Simulation summary

| Crystal | Space group | Method | Result |
|---|---|---|---|
| CoNpF6 | R-3m | r2SCAN+U | mean Co Bader volume 9.1 Å^3; mean Np Bader volume 17.1 Å^3; mean F Bader volume 16.8 Å^3 |
| GaTi<sub>2</sub>Si | #38 | r²SCAN | mean Ti Bader volume 11.2 Å^3; mean Ga Bader volume 19.1 Å^3; mean Si Bader volume 20.7 Å^3 |
| C<sub>4</sub>H<sub>10</sub>N<sub>8</sub>O<sub>6</sub> | #2 | r2SCAN+rVV10 | mean C Bader volume 5.8 Å^3; mean H Bader volume 2.3 Å^3; mean O Bader volume 15.4 Å^3; mean N Bader volume 12.6 Å^3 |
| PdTi<sub>2</sub>Si<sub>2</sub> | #12 | r²SCAN | mean Ti Bader volume 11.0 Å^3; mean Pd Bader volume 18.8 Å^3; mean Si Bader volume 17.1 Å^3 |
| ZrPuB₄ | P6/mmm, no. 191 | r²SCAN | mean Pu Bader volume 17.4 Å^3; mean Zr Bader volume 11.7 Å^3; mean B Bader volume 9.4 Å^3 |
| GaIn<sub>4</sub>Mg<sub>2</sub> | #1 | r²SCAN | mean Mg Bader volume 8.6 Å^3; mean In Bader volume 30.2 Å^3; mean Ga Bader volume 23.6 Å^3 |
| K3SnF9 | C2/c | r²SCAN | mean K Bader volume 19.3 Å^3; mean Sn Bader volume 9.3 Å^3; mean F Bader volume 16.3 Å^3 |
| SrEuO<sub>4</sub>B | #62 | r²SCAN | mean Sr Bader volume 17.2 Å^3; mean Eu Bader volume 15.4 Å^3; mean B Bader volume 1.8 Å^3; mean O Bader volume 16.3 Å^3 |
| SnAl<sub>2</sub>Br<sub>8</sub> | #12 | r2SCAN+rVV10 | mean Al Bader volume 5.3 Å^3; mean Sn Bader volume 24.3 Å^3; mean Br Bader volume 41.0 Å^3 |
| GaAgBa<sub>2</sub>S<sub>4</sub> | #14 | r2SCAN+rVV10 | mean Ag Bader volume 21.6 Å^3; mean Ba Bader volume 26.2 Å^3; mean Ga Bader volume 12.4 Å^3; mean S Bader volume 29.3 Å^3 |
| Al<sub>2</sub>Cu<sub>5</sub>Pt | #55 | r²SCAN | mean Pt Bader volume 22.2 Å^3; mean Cu Bader volume 13.0 Å^3; mean Al Bader volume 6.7 Å^3 |
| Zn<sub>5</sub>Cu<sub>6</sub>Ni | #71 | r²SCAN | mean Ni Bader volume 12.1 Å^3; mean Cu Bader volume 12.3 Å^3; mean Zn Bader volume 12.0 Å^3 |
| Fe<sub>5</sub>Ta | #65 | r²SCAN | mean Ta Bader volume 13.9 Å^3; mean Fe Bader volume 12.3 Å^3 |
| PdHg<sub>2</sub>KF<sub>8</sub> | #2 | r²SCAN | mean K Bader volume 18.3 Å^3; mean Hg Bader volume 19.8 Å^3; mean Pd Bader volume 12.6 Å^3; mean F Bader volume 14.0 Å^3 |
| GaRhNb | #189 | r²SCAN | mean Nb Bader volume 13.9 Å^3; mean Rh Bader volume 17.8 Å^3; mean Ga Bader volume 14.1 Å^3 |
| Pb<sub>2</sub>OBrF | #67 | r²SCAN | mean Pb Bader volume 23.3 Å^3; mean O Bader volume 14.0 Å^3; mean Br Bader volume 35.5 Å^3; mean F Bader volume 14.3 Å^3 |
| K<sub>2</sub>Sb<sub>2</sub>Te<sub>3</sub>Se | #1 | r2SCAN+rVV10 | mean K Bader volume 22.5 Å^3; mean Sb Bader volume 31.4 Å^3; mean Te Bader volume 49.6 Å^3; mean Se Bader volume 41.7 Å^3 |
| Ra4SrBr10 | I4/m | r2SCAN+rVV10 | mean Ra Bader volume 31.6 Å^3; mean Sr Bader volume 20.5 Å^3; mean Br Bader volume 40.5 Å^3 |
| NaMgMnCl6 | C2/c | r2SCAN+U | mean Na Bader volume 9.8 Å^3; mean Mg Bader volume 5.5 Å^3; mean Mn Bader volume 9.6 Å^3; mean Cl Bader volume 31.2 Å^3 |
| rippite (NbKSi<sub>2</sub>O<sub>7</sub>) | - | r²SCAN | mean K Bader volume 19.0 Å^3; mean Nb Bader volume 9.2 Å^3; mean Si Bader volume 2.7 Å^3; mean O Bader volume 16.9 Å^3 |
| orthorhombic-I HfO2 | Pbca | r²SCAN | mean Hf Bader volume 9.7 Å^3; mean O Bader volume 11.7 Å^3 |
| Bi<sub>5</sub>TiY<sub>3</sub> | #193 | r2SCAN+rVV10 | mean Y Bader volume 17.4 Å^3; mean Ti Bader volume 12.9 Å^3; mean Bi Bader volume 35.6 Å^3 |
| SnN<sub>7</sub>H<sub>16</sub>Se<sub>3</sub> | #2 | r2SCAN+rVV10 | mean Sn Bader volume 20.6 Å^3; mean N Bader volume 14.2 Å^3; mean H Bader volume 3.4 Å^3; mean Se Bader volume 37.5 Å^3 |
| Rb3Y2ScTe6 | C2/m | r2SCAN+rVV10 | mean Rb Bader volume 29.5 Å^3; mean Y Bader volume 16.6 Å^3; mean Sc Bader volume 12.3 Å^3; mean Te Bader volume 49.2 Å^3 |
| Mn<sub>6</sub>Sr<sub>12</sub>O<sub>23</sub> | #2 | r2SCAN+U | mean Sr Bader volume 16.0 Å^3; mean Mn Bader volume 7.5 Å^3; mean O Bader volume 13.3 Å^3 |
| PtScBa | #129 | r2SCAN+rVV10 | mean Ba Bader volume 35.9 Å^3; mean Sc Bader volume 12.2 Å^3; mean Pt Bader volume 43.8 Å^3 |
| CoFeZrSc | #99 | r²SCAN | mean Sc Bader volume 11.0 Å^3; mean Zr Bader volume 14.2 Å^3; mean Fe Bader volume 19.1 Å^3; mean Co Bader volume 19.5 Å^3 |
| CePb₃Tl₂Se₆ | C2/m, no. 12 | r2SCAN+rVV10 | mean Tl Bader volume 29.2 Å^3; mean Pb Bader volume 26.8 Å^3; mean Ce Bader volume 20.2 Å^3; mean Se Bader volume 32.8 Å^3 |
| Ag<sub>5</sub>Mg<sub>3</sub> | #123 | r²SCAN | mean Mg Bader volume 6.2 Å^3; mean Ag Bader volume 24.7 Å^3 |
| PtFrIO<sub>6</sub> | #149 | r²SCAN | mean Fr Bader volume 42.1 Å^3; mean Pt Bader volume 12.9 Å^3; mean I Bader volume 9.1 Å^3; mean O Bader volume 15.1 Å^3 |
| SnSc<sub>6</sub>P<sub>2</sub>S<sub>3</sub> | #12 | r²SCAN | mean Sc Bader volume 11.0 Å^3; mean Sn Bader volume 32.7 Å^3; mean P Bader volume 27.6 Å^3; mean S Bader volume 26.2 Å^3 |
| C8H9NO4S | P-1 | r2SCAN+rVV10 | mean C Bader volume 10.0 Å^3; mean H Bader volume 5.4 Å^3; mean O Bader volume 17.7 Å^3; mean N Bader volume 13.4 Å^3; mean S Bader volume 5.5 Å^3 |